Computed values

With DFT-r2SCAN, we obtain for Mg6Ga2N in Fm-3m a computed band gap of 0.00 eV.
With r²SCAN+D3(BJ), we obtain for Ti<sub>2</sub>NbTe<sub>6</sub> in C2/m a computed band gap of 0.00 eV.
With sX-LDA, we obtain for a (100)-oriented Ga<sub>5</sub>As<sub>4</sub>Sb surface in I-4 (18.2 Å film) a computed band gap of 1.28 eV.
With r²SCAN+rVV10+SOC, we obtain for TaW2S6 in Cm a computed band gap of 0.00 eV.